First-principles data

When Bi substituting for Ge in ZnGeN2 [R3m] (1 in 7) is calculated with DFT (PBEsol), the unit cell dimension a is 3.244 angstrom, the lattice constant c is 15.74 angstrom, the average of the 4 shortest interatomic distances from the doping site is 2.305 angstrom and the volumetric strain based on volume per atom is 3.740 %.
When a 2D sheet of rhombohedral BiSbTe<sub>3</sub> [R3m] (2 layers) is calculated with HSE06@PBE (remark: doubtful), the valence band maximum below the vacuum level is 4.92 eV.
When an orthorhombic GeZrO<sub>4</sub>(100) slab [Cmmm] (6.5 Å film) is calculated with DFT (PBE), the electron affinity χ is 6.10 eV.
When a 2D sheet of hexagonal MoPI [P6<sub>3</sub>mc] (3 layers) is calculated with rev-vdW-DF2, the calculated E<sub>gap</sub> is 0.00 eV.
When a neutral vacancy on the Si sublattice (V<sub>Si</sub>) in tetragonal SnSi<sub>2</sub>Ge<sub>3</sub> [I-4m2] (under +1% of biaxial strain in the (001) plane, 54-atom cell, from the pure elements) is calculated with DFT-LDA (remark: doubtful), the E<sub>f</sub> is 1.97 eV.
When trigonal Sn<sub>2</sub>GeSi [P3m1] is calculated with DFT (PBE) (remark: without LO-TO splitting), the highest Γ-point phonon frequency is 314 cm-1.
When Nb at the Ti position (Nb<sub>Ti</sub>) in hexagonal titanium(II) oxide [P6<sub>3</sub>/mmc] (1 in 18) is calculated with DFT (PBEsol), the unit cell dimension a is 2.751 angstrom, the lattice constant c is 5.750 angstrom, the average of the 6 shortest interatomic distances from the doping site is 2.184 angstrom and the volumetric strain based on volume per atom is 0.780 %.
When a tetragonal Ru<sub>2</sub>CrZr(110) slab [P4/mmm] (8.9 Å film) is calculated with PET-OMat-S (machine-learned potential), the surface energy is 1.78 J/m².
When an orthorhombic GaLiNa<sub>2</sub>As<sub>2</sub>(110) slab [Cmce] (13.9 Å film) is calculated with DFT-LDA (remark: doubtful: it includes the strain energy of another functional's geometry), the surface energy is 0.65 J/m².
When tetragonal tantalum monoarsenide [I4<sub>1</sub>md] is calculated with r²SCAN+D3(BJ), the Voigt–Reuss–Hill shear modulus is 111.9 GPa, the E<sub>Hill</sub> is 281.7 GPa, the stiffness matrix element C11 is 337.7 GPa, the stiffness matrix element C12 is 153.5 GPa, the stiffness matrix element C13 is 123.9 GPa and the stiffness matrix element C33 is 282.9 GPa.
We ran DFT (PBEsol) on a monoclinic GST-225(010) slab [Cm] (9.0 Å film) and found that its average nearest-neighbor distance is 2.794 angstrom, its separation of the film's two opposite outermost atomic planes is 6.574 angstrom and its shortest interatomic distance is 2.695 angstrom.
We ran SevenNet-0 (machine-learned potential) on an orthorhombic titanium(II) selenide(001) slab [Pnma] (6.2 Å film) and found that its surface energy is 0.47 J/m².
We ran DFT (PBEsol) on In at the Si position (In<sub>Si</sub>) (next to 2 Ge and 2 Si) in tetragonal SiGe [I-4m2] (1 in 15) and found that its substitution energy E<sub>sub</sub> is 0.92 eV.
When a 2D sheet of Zr<sub>3</sub>Se<sub>2</sub>S<sub>4</sub> is calculated with DFT (PBEsol), the average nearest-neighbor distance is 2.575 angstrom, the vertical distance between the top and bottom atoms is 3.242 angstrom, the unit cell dimension a is 6.354 angstrom, the b-axis length is 11.00 angstrom, the mean nearest-neighbour (NN) distance of selenium for a coordination number of 3 is 2.682 angstrom and the mean nearest-neighbour (NN) distance of sulfur for a coordination number of 3 is 2.547 angstrom.
We ran HSE06@PBE on trigonal Cd<sub>2</sub>SeTe [P3m1] and found that its calculated largest eigenvalue gap in the neighborhood of the Fermi level is 1.017 eV and its calculated HOMO-LUMO gap is 1.017 eV.
We ran r2SCAN meta-GGA on O at the C position (O<sub>C</sub>) in Ti<sub>3</sub>C<sub>2</sub>Si MAX phase (1 in 16) and found that its D(E) averaged from about 0.4 eV below to about 0.4 eV above E<sub>F</sub> is 0.323 states/eV per atom.